DFT results

DFT (PBEsol) run on Sc3TiNiPd3 (space group C2/c, No. 15) finished: mean distance from Pd to its 14 nearest neighbours = 2.962 Å, mean distance from Ni to its 14 nearest neighbours = 2.967 Å